We ran HSE on the (110) surface of Mg5Ni in P4/mmm (4.4 Å film) (remark: doubtful: it includes the strain energy of another functional's geometry) and found that its surface energy is 0.9 J/m2.

When a Zr2Ru3PdSi3(110) slab in Amm2, no. 38 (3.5 Å thick film) is calculated with r2SCAN+SOC (remark: doubtful: it includes the strain energy of another functional's geometry), the surface energy is 2.3 J/m2.

We ran GGA-PBEsol on a Mg3Pd(11-20) slab in P63/mmc, no. 194 (6.9 Å thick film) and found that its surface energy is 0.9 J/m2.

When the (110) surface of VNi in P4/mmm (8.8 Å film) is calculated with MEAM (force field), the surface energy is 2.1 J/m2.

When a UAu2Al2(110) slab in Cmme, no. 67 (8.5 Å thick film) is calculated with GGA-PBEsol (remark: not the ground state), the surface energy is 1.5 J/m2.

We ran r²SCAN on a RhNi3(111) slab in Pm-3m, no. 221 (6.2 Å thick film) (remark: doubtful: it includes the strain energy of another functional's geometry) and found that its surface energy is 1.9 J/m2.

When a Cs4RbCuSb2(10-10) slab in R-3m, no. 166 (9.1 Å thick film) is calculated with GGA-PBEsol, the surface energy is 0.2 J/m2.

When an ordered In0.75Ga0.25P0.25Sb0.75(11-20) slab in R3m, no. 160 (6.6 Å thick film) is calculated with MACE-MPA-0 (machine-learned potential), the surface energy is 0.4 J/m2.

We ran LDA on a UBi2(100) slab in P4/nmm, no. 129 (4.4 Å thick film) (remark: not the ground state; doubtful: it includes the strain energy of another functional's geometry) and found that its surface energy is 1.0 J/m2.

We ran HSE03 on a CoNi3Cu2(100) slab in Pmn21, no. 31 (4.9 Å thick film) (remark: doubtful: it includes the strain energy of another functional's geometry) and found that its surface energy is 1.7 J/m2.

We ran SevenNet-0 (machine-learned potential) on the (100) surface of Sr3Al2SnGe in Imm2 (6.5 Å film) and found that its surface energy is 0.6 J/m2.

When a TaCo3(10-10) slab in P63/mmc, no. 194 (8.8 Å thick film) is calculated with PET-OMat-S (machine-learned potential), the surface energy is 2.6 J/m2.

When a PdIn4(001) slab in P4/nbm, no. 125 (5.8 Å thick film) is calculated with LDA (remark: doubtful: it includes the strain energy of another functional's geometry), the surface energy is 0.6 J/m2.

We ran MS2 on the (11-20) surface of Li2TlAsI6 in R-3 (10.8 Å film) (remark: doubtful: it includes the strain energy of another functional's geometry) and found that its surface energy is 0.1 J/m2.

When a Ba5AgZn4(110) slab in P4/mmm, no. 123 (8.5 Å thick film) is calculated with PET-OMAD-S (machine-learned potential), the surface energy is 0.4 J/m2.

When the (010) surface of Cd2ZnTe3 in Cc (13.5 Å film) is calculated with r²SCAN, the surface energy is 0.3 J/m2.

When a scheelite GdNbO4(001) slab (5.5 Å thick film) is calculated with SevenNet-l3i5 (machine-learned potential), the surface energy is 0.7 J/m2.

When the (001) surface of BiO2 in C2/c (9.3 Å film) is calculated with PBEsol+D3(BJ) (remark: doubtful: it includes the strain energy of another functional's geometry), the surface energy is 1.5 J/m2.

We ran HSE on the (010) surface of Sc2PtPdGa4 in Amm2 (4.2 Å film) (remark: doubtful: it includes the strain energy of another functional's geometry) and found that its surface energy is 1.5 J/m2.

When a Ti3Zn2O(001) slab in P4132, no. 213 (5.1 Å thick film) is calculated with r²SCAN, the surface energy is 2.1 J/m2.

We ran GGA-PBEsol on a PtCu8(001) slab in I4/mmm, no. 139 (7.3 Å thick film) and found that its surface energy is 1.9 J/m2.

We ran r²SCAN on a Pt5Cu6Zn(001) slab in Immm, no. 71 (17.1 Å thick film) and found that its surface energy is 1.9 J/m2.

When the (010) surface of V3Cr in Immm (6.2 Å film) is calculated with PET-OMat-S (machine-learned potential), the surface energy is 2.6 J/m2.

We ran HISS on a B11 TiAu(100) slab (9.9 Å thick film) (remark: doubtful: it includes the strain energy of another functional's geometry) and found that its surface energy is 2.1 J/m2.

When a CsNaPH(11-20) slab in P3m1, no. 156 (10.2 Å thick film) is calculated with GGA-PBEsol, the surface energy is 0.3 J/m2.

When a Sc3NiCu2(010) slab in Cmmm, no. 65 (20.2 Å thick film) is calculated with GGA-PBEsol, the surface energy is 1.4 J/m2.

When a Ru5Ir4(100) slab in I4/mmm, no. 139 (16.1 Å thick film) is calculated with GGA-PBEsol, the surface energy is 3.5 J/m2.

We ran r²SCAN on an YNb2Ru3(110) slab in P4/mmm, no. 123 (6.7 Å thick film) and found that its surface energy is 2.0 J/m2.

We ran r2SCAN+D3(BJ) on a K3NbSe2Te2(110) slab in Fmm2, no. 42 (16.2 Å thick film) and found that its surface energy is 0.3 J/m2.

We ran r²SCAN on a CuIn3(010) slab in P21/m, no. 11 (11.8 Å thick film) and found that its surface energy is 0.6 J/m2.

When a Ti5Rh4Pt(101) slab in P4/mmm, no. 123 (8.6 Å thick film) is calculated with r2SCAN+SOC (remark: doubtful: it includes the strain energy of another functional's geometry), the surface energy is 2.3 J/m2.

When an YNiSiN(100) slab in P4/nmm, no. 129 (3.6 Å thick film) is calculated with mBEEF (remark: doubtful: it includes the strain energy of another functional's geometry), the surface energy is 1.5 J/m2.